compound & case & functional & remark & quadrupole coupling C_Q of ⁶⁷Zn [MHz] \\
\hline
a-InGaZnO$_{4}$ model prepared by cooling at 270 K/ps & Zn atom (bonded to 5 O; 2.62 Å from the defect) at interstitial H (charge +1; as a hydroxyl; nearest metals Ga at 2.3 Å, In at 2.5 Å, Ga at 2.5 Å, Zn at 2.6 Å and Ga at 2.7 Å) & HSE06 on r2SCAN geometries & such values missed their lab check; a learned potential made the glass & 20.7 \\